Simulation summary

crystal & space group & case & method & ordering energy by a learned potential, in cells that it relaxed and DFT didn't [meV per atom] \\
\hline
NaLuF4 & P3 & pair: Lu Na & a learned potential, in random cells that it relaxed and DFT didn't & 76 \\
Ir₄Si₃As & Pm, no. 6 & pair: As Si & a learned potential, in random cells that it relaxed and DFT didn't & -2 \\
Ba₃LaLu₂ScO₉ & R3, no. 146 & pair: Lu Sc & a learned potential, in random cells that it relaxed and DFT didn't & 0.0 \\
WMo₃As₈Te₈ & P3m1, no. 156 & pair: Mo W & a learned potential, in random cells that it relaxed and DFT didn't & 0.0 \\
Hf3Ti2SnB8 & P-6m2 & pair: Hf Ti & a learned potential, in random cells that it relaxed and DFT didn't & 4 \\
Ni₂InGa & Pmm2, no. 25 & pair: Ga In & a learned potential, in random cells that it relaxed and DFT didn't & -16 \\